Computed values

rhombohedral FeLaO3 (space group #167), ferromagnetic order; DFT (PBE); net magnetization 0.61 μB/atom; vs measured: FeLaO3 (orthorhombic perovskite, Pnma): saturation moment per atom = 0.0088 μB (single crystal, in a saturating field, weak ferromagnetic moment of canted antiferromagnet)
orthorhombic PtFeB2 (space group #38); DFT (PBE); net magnetization 0.32 μB/atom
cubic CeB6 (space group #221), +1% [111] uniaxial strain, lateral dimensions fixed; PBEsol+D3(BJ); net magnetization 0.09 μB/atom
orthorhombic VFeBa2O6 (space group #25), -2.4% [100] uniaxial strain, lateral dimensions fixed; DFT-LDA; net magnetization 0.37 μB/atom
orthorhombic Ti2MoHfO8 (space group #65); LAK; net magnetization 0.17 μB/atom
cubic MnCu3KS4 (space group #215); PW91; net magnetization 0.33 μB/atom
FeAlN2O8 (space group C2); DFT (PBE); net magnetization 0.42 μB/atom
SnVS2Se2, 2D form, uniaxial strain ε_yy = +0.75%, y in-plane and ⊥ shortest lattice vector; DFT (PBE); net magnetization 0.14 μB/atom
orthorhombic VBaO2S (space group #25), AFM, alternating (100) planes; DFT (PBEsol); net magnetization 0.00 μB/atom
NiTe (space group P63/mmc), on the lattice of PdTe; DFT-LDA; net magnetization 0.00 μB/atom
tetragonal Ni2PtPd2Fe5 (space group #99), fixed Fe5Co2PtNi2 cell; r2SCAN meta-GGA; net magnetization 1.80 μB/atom
tetragonal NdOBr (space group #129); r2SCAN meta-GGA (remark: not the ground state); net magnetization 1.00 μB/atom
CuCoF5 (space group Pnma); PBE+U; net magnetization 0.00 μB/atom
Fe2CoPt2Ir3 (space group Pmm2); DFT (PBE); net magnetization 0.98 μB/atom
Na2MnCoAs2 (space group P-4m2), -0.8% biaxial strain in the (110) plane; WC (remark: doubtful); net magnetization 0.27 μB/atom
MnTiO3 (space group R3c), at 4 GPa; PBE+U; net magnetization 0.00 μB/atom